Calculated properties

Task: estimate the r2SCAN result for Cs2TcF6 in P-3m1.
Answer: square root of the c-axis mean-square displacement (MSD) of Cs at 298 K 0.149 Å, u$_{rms}$ of Cs perpendicular to c at 298 K 0.135 Å, square root of the c-axis mean-square displacement (MSD) of Tc at 298 K 0.124 Å, u$_{rms}$ of Tc perpendicular to c at 298 K 0.110 Å, square root of the c-axis mean-square displacement (MSD) of F at 298 K 0.164 Å and u$_{rms}$ of F perpendicular to c at 298 K 0.151 Å

Q: What does r2SCAN give for orthorhombic YSi$_3$N$_5$ in P2$_1$2$_1$2$_1$?
A: The rms vibrational amplitude of Y in the a direction at 298 K is 0.078 Å, the root-mean-square displacement of yttrium atoms along b at 298 K is 0.073 Å, the square root of the c-axis mean-square displacement (MSD) of Y at 298 K is 0.072 Å, the rms vibrational amplitude of Si in the a direction at 298 K is 0.053 Å, the root-mean-square displacement of silicon atoms along b at 298 K is 0.053 Å and the square root of the c-axis mean-square displacement (MSD) of Si at 298 K is 0.056 Å.

Task: estimate the r²SCAN+rVV10 result for orthorhombic Rb$_2$CoSe$_2$ in Ibam.
Answer: rms vibrational amplitude of Rb in the a direction at 298 K 0.156 Å, root-mean-square displacement of rubidium atoms along b at 298 K 0.161 Å, square root of the c-axis mean-square displacement (MSD) of Rb at 298 K 0.152 Å, rms vibrational amplitude of Co in the a direction at 298 K 0.129 Å, root-mean-square displacement of cobalt atoms along b at 298 K 0.136 Å and square root of the c-axis mean-square displacement (MSD) of Co at 298 K 0.123 Å

Q: What does r2SCAN give for Cu2GaAlS4 in I-4?
A: The square root of the c-axis mean-square displacement (MSD) of S at 298 K is 0.088 Å and the u$_{rms}$ of S perpendicular to c at 298 K is 0.087 Å.